Relaxed structures from a DFT study of Si on As's site at the Ga core of the perfect 60° dislocation in GaAs (F-43m)

They can include metastable forms and reference structures, such as a clean host or a free molecule. Learned potentials proposed many of the starting structures, and made any amorphous part.

The defect in the dipole's cell (As287Ga288Si), relaxed in r2SCAN:
576
Lattice="18.9511 -19.7375 -0.8986 22.6495 19.7375 0.508 0 0 16.0337" pbc="T T T"
As 24.844 -0.419 -0.225
As 23.021 -3.702 0.007
Ga 18.339 -2.877 -0.007
Ga 25.332 -2.859 -0.006
Ga 23.185 -6.166 0.136
As 16.099 -3.75 0.084
As 20.644 -16.859 0.211
Ga 23.024 -16.023 0.206
As 23.19 -13.556 0.236
As 25.609 -10.271 0.228
Ga 20.93 -9.45 0.221
As 20.877 -6.988 0.16
As 27.961 -6.915 0.199
Ga 16.27 -6.191 0.222
As 30.334 -3.434 0.171
Ga 16.121 -16.038 0.27
As 16.277 -13.581 0.329
Ga 25.555 -12.761 0.25
Ga 18.58 -12.74 0.267
As 18.625 -10.283 0.267
Ga 27.956 -9.43 0.267
Ga 30.304 -5.976 0.269
Ga 14.07 -9.479 0.387
As 14.012 -7.056 0.39
Ga 11.644 -3.013 0.415
As 11.137 -0.639 0.387
As 11.786 -10.288 0.515
Ga 32.858 -2.738 0.49
Ga 9.475 -6.368 0.623
As 7.162 -7.049 0.728
As 9.471 -3.986 0.748
As 40.425 -0.435 0.664
As 33.502 -0.314 0.73
Ga 35.904 0.439 0.693
As 36.462 2.866 0.841
Ga 5.17 -2.855 0.878
Ga 1.195 0.442 1.048
Ga 32.138 3.968 1.008
Ga 34.444 7.043 0.964
As 5.709 -0.439 1.074
Ga 8.135 0.334 1.07
As 8.822 2.746 1.138
As 29.902 3.108 1.15
As 32.13 6.358 1.067
As 11.316 6.005 1.249
Ga 27.564 7.073 1.243
Ga 29.814 10.28 1.167
Ga 11.358 3.454 1.264
Ga 13.653 6.925 1.326
As 13.658 9.445 1.274
As 27.523 9.495 1.261
Ga 16.003 10.273 1.348
Ga 25.332 13.589 1.341
Ga 25.454 3.741 1.409
As 18.407 6.151 1.408
As 25.313 6.188 1.358
Ga 20.715 6.98 1.404
As 20.67 9.443 1.377
Ga 22.975 10.279 1.352
As 23.028 12.738 1.381
As 16.064 12.761 1.353
Ga 18.423 13.558 1.396
As 25.504 16.042 1.422
As 14.446 -0.539 1.545
As 16.255 2.835 1.462
As 23.215 2.859 1.508
Ga 18.56 3.685 1.492
As 18.619 16.023 1.457
Ga 20.992 16.864 1.466
As 21.367 -0.437 1.749
Ga 16.678 0.387 1.665
Ga 23.63 0.417 1.725
As 28.267 -0.362 1.775
As 19.521 -3.713 2.02
Ga 21.801 -2.879 1.979
As 26.611 -3.651 2.052
Ga 14.932 -2.924 2.07
Ga 28.962 -2.76 2.112
Ga 30.263 0.893 2.063
Ga 19.535 -16.022 2.223
Ga 22.041 -12.731 2.24
As 22.096 -10.265 2.228
Ga 24.427 -9.448 2.222
As 17.422 -7.011 2.227
As 24.393 -6.973 2.157
Ga 19.702 -6.168 2.156
Ga 26.722 -6.128 2.179
As 17.2 -16.883 2.261
As 19.711 -13.563 2.264
Ga 15.181 -12.73 2.346
As 29.12 -10.315 2.291
Ga 17.485 -9.458 2.276
As 31.477 -6.887 2.303
As 15.2 -10.294 2.376
Ga 12.871 -6.262 2.411
As 12.748 -3.849 2.399
Ga 10.639 -9.521 2.542
Ga 33.853 -6.119 2.452
As 34.013 -3.634 2.5
As 10.614 -7.122 2.6
Ga 36.446 -2.862 2.568
As 36.97 -0.431 2.687
Ga 39.349 0.419 2.678
Ga 6.074 -6.207 2.756
Ga 8.46 -3.092 2.794
Ga 32.567 0.723 2.779
As 6.159 -3.776 2.858
Ga 35.459 3.787 2.862
As 35.54 6.21 2.947
As 2.271 -0.414 3.047
As 33.17 3.082 2.983
As 9.049 -0.725 3.097
Ga 4.649 0.438 3.076
As 5.204 2.866 3.107
Ga 7.653 3.624 3.137
Ga 30.995 7.114 3.093
Ga 28.765 3.9 3.169
As 7.761 6.115 3.16
As 28.717 6.309 3.232
Ga 10.14 6.895 3.232
As 30.965 9.517 3.15
As 12.669 2.708 3.307
Ga 12.49 10.323 3.257
Ga 26.394 10.305 3.281
As 26.426 12.742 3.33
Ga 13.146 0.238 3.427
As 26.6 2.909 3.425
Ga 14.991 3.637 3.422
As 14.88 6.123 3.354
As 21.884 6.158 3.415
Ga 17.209 6.966 3.398
Ga 24.164 7.005 3.365
As 17.181 9.444 3.361
As 24.113 9.456 3.35
Ga 19.51 10.263 3.38
As 19.572 12.73 3.398
Ga 21.901 13.564 3.394
Ga 24.432 16.89 3.44
As 19.769 2.857 3.523
Ga 22.047 3.7 3.496
As 22.097 16.024 3.46
As 17.899 -0.444 3.717
Ga 20.163 0.409 3.712
Ga 27.056 0.489 3.725
As 24.827 -0.432 3.778
As 23.02 -3.705 4.015
Ga 18.339 -2.878 4.001
Ga 25.332 -2.868 4.013
Ga 23.186 -6.168 4.145
As 16.099 -3.751 4.092
As 20.645 -16.859 4.219
Ga 23.025 -16.023 4.215
As 23.191 -13.556 4.244
As 25.609 -10.271 4.237
Ga 20.93 -9.45 4.229
As 20.877 -6.989 4.168
As 27.961 -6.917 4.21
Ga 16.269 -6.192 4.23
As 30.341 -3.437 4.195
Ga 16.119 -16.037 4.277
As 16.276 -13.582 4.337
Ga 25.556 -12.761 4.259
Ga 18.58 -12.74 4.275
As 18.625 -10.283 4.276
Ga 27.957 -9.434 4.276
Ga 30.306 -5.99 4.278
Ga 14.069 -9.48 4.395
As 14.012 -7.057 4.398
Ga 11.643 -3.013 4.424
As 11.137 -0.639 4.396
As 11.785 -10.289 4.523
Ga 32.875 -2.742 4.501
Ga 9.475 -6.368 4.631
As 7.162 -7.05 4.736
As 40.427 -0.436 4.673
As 33.5 -0.318 4.745
Ga 35.907 0.441 4.702
As 9.47 -3.986 4.756
As 36.458 2.866 4.848
Ga 5.17 -2.855 4.887
Ga 32.138 3.965 5.019
Ga 34.443 7.041 4.972
As 5.709 -0.438 5.082
Ga 8.135 0.334 5.079
Ga 1.197 0.442 5.057
As 8.822 2.746 5.146
As 32.13 6.355 5.074
As 29.901 3.111 5.162
Ga 29.814 10.28 5.176
Ga 11.358 3.454 5.273
As 11.316 6.004 5.257
Ga 13.654 6.924 5.334
Ga 27.563 7.072 5.254
As 13.659 9.444 5.282
As 27.522 9.494 5.27
Ga 25.456 3.735 5.427
As 18.407 6.151 5.417
As 25.315 6.183 5.365
Ga 20.714 6.98 5.414
As 20.67 9.443 5.385
Ga 16.003 10.272 5.356
Ga 22.975 10.28 5.362
As 23.028 12.738 5.39
As 16.065 12.76 5.361
Ga 18.424 13.557 5.405
Ga 25.332 13.589 5.35
As 25.504 16.042 5.43
As 16.254 2.835 5.47
As 23.216 2.857 5.517
Ga 18.559 3.685 5.502
As 18.621 16.022 5.466
Ga 20.994 16.864 5.474
As 14.445 -0.54 5.553
Ga 16.677 0.387 5.674
Ga 23.629 0.415 5.742
As 21.366 -0.439 5.757
As 28.274 -0.361 5.786
As 19.521 -3.714 6.028
Ga 21.801 -2.88 5.99
As 26.609 -3.655 6.068
Ga 14.931 -2.925 6.078
Ga 28.957 -2.77 6.129
Ga 30.267 0.901 6.078
Ga 19.534 -16.022 6.231
Ga 22.041 -12.731 6.249
As 22.095 -10.266 6.236
Ga 24.427 -9.449 6.231
As 17.422 -7.011 6.235
As 24.392 -6.973 6.167
Ga 19.702 -6.169 6.164
Ga 26.722 -6.133 6.191
As 17.199 -16.884 6.269
As 19.711 -13.563 6.272
As 29.12 -10.316 6.3
Ga 17.485 -9.458 6.284
As 31.479 -6.889 6.314
Ga 15.18 -12.73 6.355
As 15.2 -10.295 6.385
Ga 12.871 -6.263 6.42
As 12.747 -3.85 6.407
Ga 33.855 -6.122 6.461
As 34.016 -3.637 6.513
Ga 10.639 -9.522 6.55
As 10.614 -7.123 6.608
Ga 36.45 -2.864 6.577
As 36.968 -0.431 6.696
Ga 39.348 0.419 6.686
Ga 6.074 -6.207 6.764
Ga 8.46 -3.092 6.802
Ga 32.569 0.726 6.796
As 6.159 -3.776 6.866
Ga 35.46 3.787 6.872
As 33.17 3.083 6.995
As 35.539 6.21 6.956
As 9.048 -0.725 7.106
As 2.271 -0.414 7.056
Ga 4.649 0.438 7.085
As 5.204 2.866 7.116
Ga 7.653 3.624 7.145
Ga 30.995 7.112 7.102
Ga 28.764 3.898 7.189
As 7.761 6.115 7.169
As 28.717 6.308 7.242
Ga 10.141 6.893 7.241
As 30.965 9.514 7.158
As 12.669 2.707 7.316
Ga 12.491 10.32 7.265
Ga 26.394 10.304 7.29
As 26.426 12.741 7.338
Ga 13.146 0.238 7.436
As 26.6 2.906 7.44
Ga 14.991 3.636 7.431
As 14.881 6.121 7.362
As 21.885 6.156 7.423
Ga 17.209 6.965 7.407
Ga 24.166 7 7.375
As 17.181 9.443 7.37
As 24.114 9.452 7.358
Ga 19.51 10.263 7.389
As 19.573 12.729 7.406
Ga 21.901 13.565 7.403
Ga 24.432 16.89 7.449
As 19.77 2.857 7.531
Ga 22.049 3.698 7.508
As 22.098 16.024 7.469
As 17.898 -0.444 7.724
Ga 20.162 0.409 7.721
Ga 27.056 0.486 7.746
As 24.826 -0.432 7.789
As 23.019 -3.705 8.026
Ga 18.338 -2.878 8.01
Ga 25.331 -2.869 8.032
As 16.098 -3.751 8.1
As 20.644 -16.859 8.227
Ga 23.024 -16.023 8.223
As 25.609 -10.272 8.246
Ga 20.93 -9.45 8.238
As 20.877 -6.989 8.177
As 27.961 -6.918 8.222
Ga 16.269 -6.192 8.238
Ga 23.186 -6.168 8.156
As 30.34 -3.439 8.206
Ga 16.119 -16.038 8.285
As 16.276 -13.582 8.346
As 23.19 -13.556 8.253
Ga 25.555 -12.762 8.267
Ga 18.58 -12.74 8.283
As 18.625 -10.284 8.284
Ga 27.957 -9.435 8.286
Ga 30.305 -5.991 8.288
Ga 14.069 -9.481 8.404
As 14.012 -7.057 8.406
Ga 11.643 -3.014 8.432
As 11.137 -0.64 8.405
As 11.785 -10.29 8.532
Ga 32.876 -2.741 8.511
Ga 9.475 -6.368 8.639
As 7.162 -7.05 8.744
As 40.426 -0.435 8.682
Ga 35.906 0.44 8.712
As 9.47 -3.986 8.765
As 33.498 -0.318 8.76
Ga 5.17 -2.855 8.895
As 36.459 2.865 8.858
Ga 32.135 3.963 9.032
Ga 34.442 7.041 8.982
As 5.71 -0.439 9.091
Ga 8.135 0.334 9.087
Ga 1.196 0.442 9.065
As 32.13 6.353 9.084
As 8.822 2.746 9.155
As 29.9 3.107 9.178
Ga 29.814 10.279 9.184
Ga 11.358 3.453 9.281
As 11.316 6.003 9.266
Ga 13.654 6.923 9.342
Ga 27.564 7.07 9.266
As 13.66 9.442 9.29
As 27.522 9.492 9.278
As 18.407 6.151 9.425
As 25.316 6.178 9.375
Ga 20.715 6.979 9.423
As 20.67 9.442 9.394
Ga 16.003 10.271 9.365
Ga 22.975 10.279 9.369
As 23.028 12.738 9.398
As 16.065 12.759 9.37
Ga 18.424 13.557 9.413
Ga 25.332 13.589 9.358
As 25.504 16.042 9.439
As 16.255 2.835 9.479
As 23.218 2.856 9.526
Ga 18.56 3.684 9.51
Ga 25.464 3.728 9.452
As 18.621 16.022 9.476
Ga 20.994 16.864 9.483
As 14.446 -0.54 9.562
Ga 16.678 0.387 9.683
As 21.364 -0.439 9.763
As 28.259 -0.36 9.798
Ga 23.628 0.413 9.758
As 19.519 -3.714 10.036
Ga 21.799 -2.88 10
As 26.609 -3.653 10.082
Ga 14.932 -2.925 10.086
Ga 28.96 -2.763 10.142
Ga 30.255 0.889 10.09
Ga 19.534 -16.023 10.239
As 22.095 -10.266 10.245
Ga 24.426 -9.449 10.24
As 17.421 -7.011 10.243
As 24.392 -6.974 10.176
Ga 19.701 -6.169 10.173
Ga 26.721 -6.13 10.202
As 17.199 -16.884 10.277
As 19.71 -13.563 10.28
Ga 22.04 -12.732 10.257
As 29.12 -10.317 10.309
Ga 17.485 -9.459 10.293
As 31.479 -6.893 10.322
Ga 15.181 -12.73 10.364
As 15.2 -10.294 10.393
Ga 12.871 -6.262 10.428
As 12.748 -3.849 10.416
Ga 33.853 -6.121 10.469
As 34.013 -3.637 10.524
Ga 10.639 -9.521 10.558
As 10.614 -7.122 10.616
Ga 36.446 -2.863 10.585
As 36.967 -0.431 10.707
Ga 39.346 0.419 10.695
Ga 6.074 -6.207 10.773
Ga 8.461 -3.092 10.811
Ga 32.558 0.725 10.812
As 6.159 -3.776 10.875
Ga 35.459 3.785 10.882
As 33.17 3.083 11.006
As 35.54 6.21 10.964
As 9.048 -0.725 11.114
As 2.271 -0.414 11.064
Ga 4.649 0.438 11.093
As 5.204 2.865 11.124
Ga 30.993 7.112 11.111
Ga 7.652 3.623 11.153
Ga 28.763 3.889 11.214
As 7.76 6.114 11.177
Ga 10.14 6.893 11.249
As 30.964 9.515 11.166
As 12.669 2.707 11.325
As 28.717 6.302 11.251
Ga 12.491 10.319 11.272
Ga 26.395 10.304 11.298
As 26.426 12.741 11.347
Ga 13.146 0.238 11.445
As 26.607 2.873 11.449
Ga 14.991 3.637 11.44
As 14.88 6.122 11.371
As 21.885 6.156 11.431
Ga 17.209 6.965 11.415
Ga 24.166 7.002 11.381
As 17.181 9.443 11.379
As 24.113 9.454 11.366
Ga 19.51 10.263 11.397
As 19.572 12.729 11.415
Ga 21.9 13.564 11.411
As 19.77 2.857 11.539
Ga 22.05 3.697 11.516
As 22.097 16.024 11.478
Ga 24.431 16.89 11.458
As 17.901 -0.443 11.734
Ga 20.167 0.408 11.73
As 24.837 -0.423 11.785
Ga 27.102 0.449 11.84
As 23.017 -3.705 12.032
Ga 18.339 -2.877 12.018
Ga 25.326 -2.861 12.046
As 16.099 -3.75 12.109
As 20.644 -16.859 12.236
Ga 23.023 -16.024 12.231
Ga 20.929 -9.451 12.246
As 20.875 -6.99 12.185
As 27.96 -6.919 12.23
Ga 16.27 -6.19 12.247
Ga 23.183 -6.168 12.164
As 30.332 -3.45 12.223
Ga 16.117 -16.039 12.294
As 23.19 -13.557 12.261
Ga 25.555 -12.762 12.275
Ga 18.579 -12.741 12.291
As 18.624 -10.284 12.292
As 25.608 -10.273 12.254
Ga 27.955 -9.433 12.293
Ga 30.304 -5.987 12.292
As 16.276 -13.583 12.354
Ga 14.072 -9.477 12.412
As 14.013 -7.054 12.415
Ga 11.644 -3.014 12.44
As 11.137 -0.64 12.413
As 11.788 -10.284 12.54
Ga 32.857 -2.739 12.517
Ga 9.475 -6.368 12.648
As 40.425 -0.436 12.69
Ga 35.894 0.437 12.721
As 7.162 -7.05 12.753
As 9.47 -3.986 12.773
As 33.489 -0.316 12.776
Ga 5.17 -2.855 12.903
As 36.458 2.864 12.867
Ga 32.147 3.978 13.044
Ga 34.448 7.048 12.99
As 5.709 -0.439 13.099
Ga 8.134 0.334 13.096
Ga 1.195 0.441 13.073
As 32.136 6.366 13.092
As 8.822 2.746 13.163
As 29.925 3.106 13.188
Ga 29.814 10.279 13.192
Ga 11.358 3.454 13.29
As 11.316 6.004 13.275
Ga 27.564 7.071 13.271
As 13.658 9.445 13.3
As 27.523 9.493 13.286
Ga 25.465 3.731 13.439
As 18.407 6.151 13.433
As 25.316 6.181 13.38
Ga 13.653 6.925 13.351
Ga 20.715 6.979 13.43
As 20.67 9.442 13.402
Ga 16.003 10.272 13.373
Ga 22.975 10.279 13.377
As 23.028 12.738 13.406
As 16.064 12.76 13.379
Ga 18.423 13.557 13.421
Ga 25.332 13.589 13.367
As 25.504 16.042 13.447
As 16.255 2.835 13.487
As 23.221 2.854 13.532
Ga 18.56 3.684 13.518
As 18.62 16.022 13.484
Ga 20.992 16.863 13.491
As 14.446 -0.539 13.571
Ga 16.679 0.387 13.691
As 21.372 -0.436 13.774
Si 28.305 -0.359 13.8
Ga 23.642 0.408 13.756
As 19.521 -3.712 14.045
Ga 21.801 -2.878 14.007
As 26.616 -3.659 14.079
Ga 14.932 -2.924 14.095
Ga 28.945 -2.669 14.129
Ga 30.248 0.869 14.09
Ga 19.533 -16.023 14.247
Ga 24.422 -9.452 14.248
As 24.387 -6.98 14.183
Ga 19.703 -6.167 14.181
Ga 26.711 -6.126 14.206
As 17.198 -16.884 14.286
As 19.709 -13.565 14.289
Ga 22.039 -12.734 14.266
As 22.092 -10.269 14.253
As 29.12 -10.315 14.317
Ga 17.487 -9.456 14.301
As 17.423 -7.009 14.252
As 31.476 -6.886 14.331
Ga 15.185 -12.725 14.372
As 15.203 -10.29 14.402
Ga 12.872 -6.262 14.437
As 12.748 -3.849 14.425
Ga 33.851 -6.118 14.477
As 34.009 -3.634 14.528
Ga 10.639 -9.521 14.567
As 10.614 -7.122 14.625
Ga 36.442 -2.863 14.593
As 36.967 -0.431 14.711
Ga 39.345 0.418 14.702
Ga 6.074 -6.207 14.781
Ga 8.461 -3.092 14.819
Ga 32.535 0.752 14.822
As 6.159 -3.776 14.883
Ga 35.468 3.797 14.89
As 33.186 3.095 15.013
As 35.546 6.219 14.973
As 9.048 -0.725 15.123
As 2.27 -0.414 15.072
Ga 4.648 0.438 15.101
As 5.204 2.866 15.132
Ga 30.994 7.114 15.119
Ga 7.653 3.624 15.162
Ga 28.757 3.892 15.191
As 7.76 6.115 15.186
As 30.965 9.516 15.175
As 12.669 2.708 15.333
As 28.717 6.304 15.258
Ga 10.14 6.895 15.257
Ga 12.489 10.325 15.282
Ga 26.395 10.304 15.306
Ga 14.991 3.637 15.448
As 14.88 6.123 15.379
As 21.885 6.156 15.439
Ga 17.209 6.966 15.423
Ga 24.166 7.002 15.387
As 17.181 9.444 15.387
As 24.113 9.454 15.374
Ga 19.51 10.263 15.405
As 19.572 12.73 15.423
As 26.426 12.741 15.355
Ga 21.9 13.564 15.419
Ga 13.146 0.239 15.453
As 19.771 2.857 15.547
As 26.594 2.901 15.455
Ga 22.05 3.698 15.518
As 22.097 16.024 15.486
Ga 24.431 16.89 15.466
As 17.901 -0.443 15.742
Ga 20.166 0.409 15.736
Ga 27.097 0.469 15.68
